Calculated properties

zincite (ZnO), Ni-on-Zn substitution, charge +1, spin 3/2, about C3v symmetry, nucleus: Ni with 4 O at 1.86 to 1.87 Å, part of the defect and with the most spin / PBEsol on HSE06 geometries (remark: transition-metal guests' couplings missed their lab check; much of the isotropic part may be the PAW potential's error; the orbital term is left out, and may be large) / isotropic component of the nickel-61 hyperfine tensor 46.5 MHz